{"formula": "freestanding (101)-oriented HfO2 thin film 8 cation layers thick, cut from the ferroelectric orthorhombic Pca2_1 phase", "case": "polar axis along c, 3 NH3 adsorbed on each surface per 36 Å² cell", "xc": "r2SCAN+rVV10", "remark": "not checked against measurements; includes the effect of the field from its faces' net charge; it may have no barrier to the lower form; only metastable", "excess normal force per unit width per face along the 5.01 Å cell edge (positive in tension) [N/m]": -2.68, "excess stress per surface transverse to the 5.01 Å cell edge (positive values tensile) [N/m]": 0.43, "magnitude of the excess shear stress per face along the 5.01 Å cell edge [N/m]": 0.41}